Q: What does PBEsol give for the (001) surface of rutile WO2 (P42/mnm) (4.0 Å film)?
A: The surface formation energy is 2.00 J/m^2.

Task: estimate the PBE result for the (0001) surface of Pb2Mo (P6222) (10.1 Å film) (remark: doubtful: it includes the strain energy of another functional's geometry).
Answer: surface formation energy 0.56 J/m^2